1. free-standing (0001) film of 6 cation layers cut from layered hexagonal (P63/mmc) AlN, pristine surface, indexed using lattice parameters 3.3, 3.3 and 4.1 Å: r²SCAN+rVV10 (remark: not checked against measurements) surface stress f along the 3.29 Å cell axis (f > 0 for tension) 4.59 N/m, in-plane surface stress normal to the 3.29 Å lattice vector (positive = tensile) 4.59 N/m, magnitude of the shear component of the surface stress along the 3.29 Å axis 0.00 N/m